Simulation summary

We ran optB88-vdW//rev-vdW-DF2 on the elementary step Ti(C₂H₅)(CH₃)Cl₂(ads) + H(ads) → Ti(CH₃)Cl₂(ads) + C₂H₆(ads) on the Al-terminated (110) surface of Al₃Ti (remark: this method puts whole depositions too far uphill) and found that its ΔE_rxn (species adsorbed separately) is -0.27 eV. We ran HSEsol on Ni substituting for Y (NiY) in C-type yttrium oxide (ground-state configuration in each charge state) (remark: not checked against measurements) and found that its (1+/0) CTL above the VBM is 1.28 eV, its dε(+1/0)/dP, referenced to the VBM is 34 meV/GPa and its linear pressure coefficient of E_CBM − ε(+1/0) is -7 meV/GPa. We ran transition-state theory on optB88-vdW//r²SCAN+rVV10 on the reaction Hf(NEtMe)4 → C12H31HfN4* + H* (by C-H scission; Hf(NEtMe)4 = tetrakis(ethylmethylamido)hafnium) at a full inhibitor layer of aniline (bound by aniline → C6H6N* + ½ H2; 2.0 per nm²), less one molecule per cell, on bare W(110) (1.48 nm² cell, gas at 10 Pa) (remark: not checked against measurements; an unconfirmed saddle; assumes that the H is carried off; with estimated vibrations) and found that its log10(net TOF / s⁻¹) at 150 °C, without competing reactions is 4.1, its log10(net TOF / s⁻¹) at 250 °C, without competing reactions is 4.1 and its log10(net TOF / s⁻¹) at 350 °C, without competing reactions is 3.8. We ran ωB97X-D3(BJ) on gaseous Al(OAc)⁺ (doublet, cation of: (acetato)aluminium) and found that its Hirshfeld charge on Al is 0.92 e, its Hirshfeld charge on the acetato ligand is 0.08 e, its Hirshfeld atomic spin population of aluminum is 0.86 and its Hirshfeld spin population on the acetato ligand is 0.14. When an inhibitor layer of butanal (bound by butanal → C4H7O* + ½ H2) on bare Pt(111) slab (in-plane cell area 1.67 nm²) is calculated with rev-vdW-DF2//r²SCAN+rVV10 (remark: r2SCAN+rVV10 missed its lab check on layers' densities and losses), the stepwise reaction energy per added molecule for a coverage increase from 4.2 to 4.8 molecules/nm² is -0.83 eV, the stepwise reaction energy per added molecule for a coverage increase from 4.8 to 5.4 molecules/nm² is -0.36 eV and the stepwise reaction energy per added molecule for a coverage increase from 5.4 to 6 molecules/nm² is 0.16 eV. When a surface O atom (bonded to H and Si, and to Hf of the adsorbate; 0.2 Å below the adsorbate-free surface's top heavy atom) beside intact adsorbed HfI4 on dehydrated amorphous SiO₂ with strained, exposed Si sites and 1.4 free OH/nm² (coverage 0.69 × 10¹⁴ cm⁻²) is calculated with PBEsol ΔSCF on r²SCAN+rVV10 geometries (remark: its lab check passed, but had no case like this; one small patch, and a learned potential made the glass; the surface is metastable, as it has a lower form; at best metastable, as a reacted form is lower), the O 1s binding energy (referenced to the vacuum level of the adsorbate-free surface, calibrated to one measured line) is 539.25 eV and the oxygen 1s core-electron binding energy shift (ΔCEBE) from the same level in the substrate is 1.07 eV. We ran r²SCAN+rVV10 on one CO2 molecule in hydrogenated a-C containing 36 atom % H (C₉₆H₅₄ supercell) (transition state at the bottleneck of one cell, ring of 24 C atoms, centered 2.03 Å from the nearest atom of the unperturbed glass, shortest contact O–H 1.91 Å) (remark: the glass is a bond-switching model; for the intact gas, which may also react with the glass) and found that its sum of the net Bader charges of the molecule's atoms is -0.07 e, its longest intramolecular bond length is 1.172 Å, its max. atomic displ. (host atoms) is 0.37 Å and its ΔE_strain of the amorphous host is 0.33 eV. We ran r²SCAN+rVV10 on Bi substituting for Mo (BiMo) in molybdenite (molybdenum disulfide) (space group No. 194) (remark: this charge state isn't settled) and found that its Bader charge of the Bi atom in charge state -1 is 1.28 e.